Computed values

[r²SCAN] GdPdZn2 (space group Cmcm), (001) surface: surface formation energy = 1.25 J/m²
[r2SCAN+rVV10] Te₂Br₂Cl₂ (space group P1), (011̄) slab (remark: may be polar): surface formation energy = 0.16 J/m²
[r²SCAN] G-phase Hf₆Co₁₆Si₇, (100) slab: surface formation energy = 2.54 J/m²
[r²SCAN] zinc-blende gallium(III) phosphide, (331) slab (remark: may be polar): surface formation energy = 1.23 J/m²; vs experimental value: GaP (F-43m): surface energy = 2 J/m² (single crystal, (111) face, indentation bend fracture)
[PBEsol] MgGa (space group I41/a), (110) surface: surface formation energy = 0.75 J/m²
[r²SCAN] Ta₂ReOs (space group Fm3̄m), (111) slab: surface formation energy = 3.31 J/m²
[r2SCAN+rVV10] Cd4Te3Se (space group Pmn21), (210) surface: surface formation energy = 0.35 J/m²
[r²SCAN] Nb₃Mn₇FeIn (space group P3m1), (011̄1) slab: surface formation energy = 2.12 J/m²
[r²SCAN] BaAu₅ (space group P6/mmm), (202̄1) slab: surface formation energy = 0.71 J/m²
[r2SCAN+rVV10] Sm₄InSe₂ (space group Cmcm), (012) slab: surface formation energy = 1.02 J/m²
[r2SCAN+rVV10] lithium rhodanide (space group Pnma), (211) slab: surface formation energy = 0.26 J/m²
[r²SCAN] Pd₅InSi (space group P4/mmm), (101) slab: surface formation energy = 1.52 J/m²
[r²SCAN] Zr5Co4Ni (space group P4/mmm), (001) surface: surface formation energy = 2.10 J/m²
[r²SCAN] Li₂SbS₃ (space group P1̄), (11̄1) slab: surface formation energy = 0.28 J/m²
[r²SCAN] KSbB₂O₆ (space group Cc), (312̄) slab: surface formation energy = 0.91 J/m²
[r²SCAN] La₃Ni₂Ge₂ (space group Immm), (001) slab, NSP calculation: surface formation energy = 0.56 J/m²
[r2SCAN+rVV10] NaHoCl₄ (space group P2/c), (100) slab: surface formation energy = 0.29 J/m²
[r2SCAN+rVV10] ZnSnAsP (space group I2₁2₁2₁), (011) slab: surface formation energy = 0.87 J/m²
[r²SCAN] Zr₂Fe₃Si (space group P6₃/mmc), (202̄1) slab: surface formation energy = 2.38 J/m²
[r²SCAN] Heusler LiNi₂Ge, (111) slab, NSP calculation: surface formation energy = 1.28 J/m²
[r²SCAN] Ca₂Pd₃Cu (space group R3̄m), (202̄5) slab: surface formation energy = 1.15 J/m²
[r2SCAN+rVV10] Sm₄AlS₂ (space group Cmcm), (012) slab: surface formation energy = 1.14 J/m²
[r2SCAN+rVV10] CaGdHg₂ (space group Fm3̄m), (110) slab: surface formation energy = 0.98 J/m²
[r²SCAN] Ba₁₀Gd₃Y₂Cu₁₅O₃₅ (space group Pmmm), (010) slab: surface formation energy = 0.78 J/m²
[r²SCAN] ScNi₄Si (space group Cmmm), (111) slab, NSP calculation: surface formation energy = 2.28 J/m²
[r²SCAN] CaPt₂B (space group P6₂22), (202̄1) slab: surface formation energy = 1.42 J/m²
[PBEsol] FeAl₃Si₂ (space group Pbcn), (010) slab, NSP calculation: surface formation energy = 1.66 J/m²
[r²SCAN] K2LiRuH6 (space group P-3m1), (0001) surface (remark: perhaps lowered by a distortion): surface formation energy = 0.29 J/m²
[r²SCAN] TaAg₂ (space group P6/mmm), (112̄0) slab: surface formation energy = 1.75 J/m²
[r2SCAN+rVV10] Cd₇ZnTe₈ (space group F4̄3m), (110) slab: surface formation energy = 0.37 J/m²
[r²SCAN] MgGa₂SnN₄ (space group I4̄2m), (111) slab (remark: may be polar): surface formation energy = 1.89 J/m²
[r2SCAN+rVV10] Na₂S₄O₆·2H₂O (space group C2), (111̄) slab: surface formation energy = 0.33 J/m²